Computed values

At the r2SCAN+rVV10 level, Hf₀.₆₄Lu₀.₃₆OxNy glass (N/(N+O) = 0.5) (remark: a learned potential made the glass; this method failed its lab check; its conductivities tend to be low) shows a harmonic (Allen-Feldman) thermal conductivity at 100 K of 0.398 W/(m K), a harmonic (Allen-Feldman) thermal conductivity at 150 K of 0.526 W/(m K), a harmonic (Allen-Feldman) thermal conductivity at 200 K of 0.624 W/(m K), a harmonic (Allen-Feldman) thermal conductivity at 250 K of 0.696 W/(m K), a harmonic (Allen-Feldman) thermal conductivity at 400 K of 0.812 W/(m K) and a harmonic (Allen-Feldman) thermal conductivity at 500 K of 0.848 W/(m K).